the gas-phase dissociative electron attachment e⁻ + SeCl(NCO) → SeCl + NCO⁻ / ωB97M-V//ωB97X-D3(BJ) (remark: not checked against measurements) / thermochemical threshold energy at 0 K: -1.05 eV
one Rh adatom on free-standing monolayer 1H-MoS₂ with two S vacancies, one per face at the closest possible separation, under 2% biaxial tensile strain / rev-vdW-DF2 on r2SCAN+rVV10 geometries (remark: not checked against measurements; leaving the opening costs more) / barrier to pass through the sheet from where it lands: 1.44 eV
6-atom Ru cluster on hydroxylated α-Al₂O₃(0001), with 15.3 bridging OH per nm², lowest form found, unreacted with the surface / PBEsol (remark: the same calculation in r2SCAN+rVV10 missed its lab check; rests on an intact structure that is metastable against reacting with the surface) / binding energy per atom against isolated adatoms (positive if bound): 3.81 eV / energy to detach one atom as an isolated adatom: 5.41 eV
Ru(0001)-p(2×2)-O (θ = 1/4, hcp sites), B atom (in B2H5; bonded to 3 H and B, and to 2 Ru of the surface; one of 2 alike) of reacted B2H6 (split into B2H5 (on Ru) and H (on Ru)), coverage 0.99 per nm² / r2SCAN+rVV10 (remark: other products may be lower) / shortest bond length B-H: 1.20 Å / longest bond length B-H: 1.35 Å / bond length B-B: 1.81 Å / shortest bond length B-Ru (to the surface): 2.18 Å / longest bond length B-Ru (to the surface): 2.32 Å / height above the adsorbate-free surface's top heavy atom: 0.7 Å